First-principles data

[HISS] (010) lithium zinc germanate surface [Pmn21], 11.0 Å thick: calculated band gap = 6.06 eV
[HSE] Mg13Ag2 [P-1], Cu substituting for Ag, 1 in 6: substitution energy = 0.35 eV
[HSE] Ti2MoPd [Fm-3m], (110) surface, 11.0 Å film: calculated band gap = 0.00 eV
[MACE-MPA-0 (machine-learned potential)] Y3CuO [Cmcm]: volume = 20.5 Å³ per atom
[TM] (110) BaAgAsTe3 surface [P21/m], 7.8 Å thick: electron affinity = 3.27 eV
[LDA] Rh2In5 [C2/m]: density of states within about 0.2 eV of the Fermi level = 0.319 states/eV per atom
[r²SCAN] Sc5Ge3 [P63/mcm], W at the Sc position (8-fold site), 1-in-20 replacement: density of states within about 0.4 eV of the Fermi level = 0.587 states/eV per atom
[HISS] Ti4AuIn3 [P4/mmm], (110) surface, 4.2 Å film: work function = 4.30 eV